{"compound": "Hf2Te3", "space_group": "R-3, No. 148", "system": "O interstitial", "method": "r²SCAN+rVV10", "binding energy of a single interstitial O atom [eV]": 3.38, "effective volume of one added oxygen atom [Å^3]": 15.0, "net cell magnetic moment change ΔM for one added O atom [μB]": 0.00}
{"compound": "Hf5Si4", "space_group": "P41212", "system": "interstitial O", "method": "r2SCAN", "binding energy of a single interstitial O atom [eV]": 3.38, "effective volume of one added oxygen atom [Å^3]": 8.3, "net cell magnetic moment change ΔM for one added O atom [μB]": 0.00}
{"compound": "ZnHg2Te3", "space_group": "Cc, No. 9", "system": "O interstitial", "method": "r²SCAN+rVV10", "binding energy of a single interstitial O atom [eV]": 0.58, "effective volume of one added oxygen atom [Å^3]": 13.0, "net cell magnetic moment change ΔM for one added O atom [μB]": 0.00}
{"compound": "CoAl5", "space_group": "I4/mcm", "system": "interstitial O", "method": "r2SCAN", "binding energy of a single interstitial O atom [eV]": 4.24, "effective volume of one added oxygen atom [Å^3]": 8.9, "net cell magnetic moment change ΔM for one added O atom [μB]": 0.00}
{"compound": "InNi4Er", "space_group": "F-43m, No. 216", "system": "O interstitial", "method": "r2SCAN", "remark": "4f moments left out", "binding energy of a single interstitial O atom [eV]": 1.63, "effective volume of one added oxygen atom [Å^3]": 11.1, "net cell magnetic moment change ΔM for one added O atom [μB]": 0.00}
{"compound": "Ni2Si", "space_group": "Pnma", "system": "interstitial O", "method": "r2SCAN", "binding energy of a single interstitial O atom [eV]": 0.03, "effective volume of one added oxygen atom [Å^3]": 9.7, "net cell magnetic moment change ΔM for one added O atom [μB]": 0.00}
{"compound": "Zr6N5", "space_group": "C2/m, No. 12", "system": "O interstitial", "method": "r2SCAN", "binding energy of a single interstitial O atom [eV]": 5.02, "effective volume of one added oxygen atom [Å^3]": -0.2, "net cell magnetic moment change ΔM for one added O atom [μB]": 0.00}
{"compound": "tetragonal WSi2", "system": "O interstitial", "method": "r2SCAN", "binding energy of a single interstitial O atom [eV]": -1.38, "effective volume of one added oxygen atom [Å^3]": 10.5, "net cell magnetic moment change ΔM for one added O atom [μB]": 0.00}